mBEEF predicts that gallium arsenide (P4_2/mnm, No. 136) has a computed band gap of 0.83 eV. In the lab, GaAs (F-43m) shows a band gap of 1.43 eV (bulk).

GGA-PBEsol predicts that the (11-20) surface of ordered Sn0.8Ge0.2Te (R-3m, No. 166) (6.6 Å slab) (remark: doubtful: the cells may differ in a second way, such as a distortion that only some of them made, so their differences needn't come from the stated change) has a computed band gap of 0.16 eV.